We ran AM05 on Pb2NbSnO6 in P4/mmm and found that its mean atomic volume is 13.6 Å³ per atom.

We ran DFT-PBEsol on Ag6InSn in P4/mmm and found that its E_f is -0.05 eV per atom.

Experimentally, AlAs (F-43m) has a shear modulus of 44 GPa and a Young's modulus of 116 GPa. When wurtzite AlAs in P63mc is calculated with GFN1-xTB (tight binding), the modulus of rigidity (Hill average) is 27.42 GPa, the Hill Young's modulus E_H is 72.41 GPa, the elastic modulus C11 is 106.1 GPa, the elastic modulus C12 is 54.28 GPa, the elastic modulus C13 is 37.60 GPa and the elastic modulus C33 is 134.2 GPa.

We ran DFT-r2SCAN on HfZrN2 in P4/mmm (biaxial ε_∥ = +0.8%, (001) plane) and found that its lowest optical phonon frequency at Γ (imaginary shown as negative) is 173.3 cm-1.

We ran PW91 on L12 Ni3Ge in Pm-3m and found that its mean atomic volume is 11.5 Å³ per atom.

We ran DFT-PBEsol on a sheet of Fe2SeTe and found that its E_vac − E_F is 4.48 eV.

We ran DFT-PBE on matlockite-type LaOCl (biaxial ε_∥ = +3%, (100) plane) and found that its strain energy E_s is 11.41 meV atom⁻¹ and its mean biaxial stress (tension positive) is 3.010 GPa.

When Fe3CoNi8 in P2/m (+2.25% uniaxial strain along [001]) is calculated with EAM (force field), the mean atomic volume is 11.2 Å³ per atom.

We ran DFT-PBEsol on Fe3Co2 in Fmmm (biaxial ε_∥ = -1%, (100) plane) and found that its mean atomic volume is 10.8 Å³ per atom.

When CoPt3Si4 in Pm is calculated with SevenNet-l3i5 (machine-learned potential) (remark: without LO-TO splitting), the highest optical phonon frequency at Γ is 402 cm-1.

As measured, Si3N4 (amorphous) has an electron mass of 0.5 m_e (film, approximate value). We ran PBE+D4 on γ-Si3N4 (pressure: 16 GPa) and found that its effective mass of electrons is 0.39 m₀.

We ran AM05 on W7Mo in C2/m (+2.4% biaxial strain parallel to (001), zero out-of-plane strain) and found that its density of states N(E) averaged over approximately E_F ± 0.2 eV is 0.497 states/eV per atom.

We ran DFT-PBEsol on AlGaO3 in R3c (biaxial ε_∥ = +2%, (11-20) plane) and found that its strain energy E_s is 8.991 meV atom⁻¹ and its mean biaxial stress (tension positive) is 7.973 GPa.

We ran LAK on GaSc5N6 in Amm2 and found that its effective mass of electrons is 0.56 m₀.

We ran PBE+D3(BJ) on Ga2SeS in P-6m2 (-0.8% strain applied along the [1-100] axis) and found that its orientationally averaged effective hole mass (harmonic average) is 0.294 m₀, its strain energy E_s is 0.493 meV atom⁻¹ and its σ_uniaxial (tensile > 0) is -0.745 GPa.

We ran PET-MAD-S 1.6 (machine-learned potential) on ZrTi3Si4 in Pmmm and found that its lowest optical phonon frequency at Γ (imaginary shown as negative) is -108.9 cm-1.

We ran DFT-PBE on Pt2CdSe3 in P-3m1 and found that its density of states N(E) averaged over approximately E_F ± 0.4 eV is 0.150 states/eV per atom.

We ran PET-MAD-S 1.6 (machine-learned potential) on HfZrN2F2 in P-4m2 (+1% uniaxial strain along [110]) and found that its mean atomic volume is 11.5 Å³ per atom.

We ran DFT-PBEsol on Bi4PO4I in C2/m and found that its a-axis lattice constant is 12.70 angstrom, its lattice constant b is 3.861 angstrom, its unit-cell parameter c is 8.144 angstrom, its crystallographic density D_x is 9.119 g cm⁻³, its mean NN distance is 2.420 angstrom and its ∠(a, c) of the conventional cell is 105.2 degrees.

We ran DFT-PBEsol on Bi2RuAlO6 in P4/mmm (with the lattice vectors of Bi2RuTiO6) and found that its density of states N(E) averaged over approximately E_F ± 0.2 eV is 0.350 states/eV per atom, its electron spin polarization in an energy window around E_F is -34.35 % and its highest spin moment of any atom is 0.799 μB.

We ran DFT-PBEsol on InGa2Al2Sb5 in Imm2 (at 6 GPa) and found that its mean atomic volume is 27.3 Å³ per atom.

When PrNi2B2C in I4/mmm is calculated with DFT-PBE, the density of states N(E) averaged over approximately E_F ± 0.2 eV is 1.562 states/eV per atom, the electron spin polarization in an energy window around E_F is 70.12 % and the highest spin moment of any atom is 1.753 μB.

We ran WC on NaNbO3 in Amm2 (remark: doubtful) and found that its orientationally averaged effective hole mass (harmonic average) is 1.593 m₀.

We ran WC on PdCo3 in R-3m (biaxial ε_∥ = -1.5%, (0001) plane) and found that its density of states N(E) averaged over approximately E_F ± 0.2 eV is 1.130 states/eV per atom, its ⟨v_F⟩ is 2.977 10⁵ m/s, its electron spin polarization in an energy window around E_F is -69.89 % and its highest spin moment of any atom is 1.793 μB.

When Li2VOF4 in Cmcm is calculated with PBE+U, the a-axis lattice constant is 3.625 angstrom, the lattice constant b is 10.34 angstrom and the unit-cell parameter c is 10.20 angstrom.

When Ce2CdSnO6 in R3 is calculated with MACE-MPA-0+D3(BJ) (machine-learned potential), the E_f is -2.57 eV per atom.

We ran SCAN on PdPtTe2 in Pmmm (+3% strain applied along the [001] axis) and found that its density of states N(E) averaged over approximately E_F ± 0.2 eV is 0.217 states/eV per atom and its ⟨v_F⟩ is 4.759 10⁵ m/s.

Experiment gives unstrained Mn0.25TaS2 (alloy) an ordered moment of 4.2 μB (for Mn, 4.2 K). We ran DFT-PBE on Ta4MnS8 in P63/mmc (+2.4% biaxial strain parallel to (0001), zero out-of-plane strain) and found that its highest spin moment of any atom is 3.993 μB, its strain energy E_s is 15.63 meV atom⁻¹ and its mean biaxial stress (tension positive) is 5.488 GPa.

We ran PBE+D3(BJ) on TaPt4S10 in C2/m (remark: doubtful) and found that its density of states N(E) averaged over approximately E_F ± 0.4 eV is 0.261 states/eV per atom.

We ran SevenNet-l3i5 (machine-learned potential) on InGa2Sb3 in Cmc21 (remark: without LO-TO splitting) and found that its highest optical phonon frequency at Γ is 180 cm-1.

We ran PET-OMAD-S (machine-learned potential) on VTi3Si8 in Pmm2 and found that its modulus of rigidity (Hill average) is 95.84 GPa, its Hill Young's modulus E_H is 233.8 GPa, its ν_VRH is 0.220, its aggregate compressional wave velocity V_P is 7.917 km/s, its polycrystalline transverse sound velocity is 4.743 km/s and its Θ_D (elastic) is 654.3 K.

When Ca3Au8 in Im-3m is calculated with SCAN, the density of states N(E) averaged over approximately E_F ± 0.4 eV is 0.383 states/eV per atom.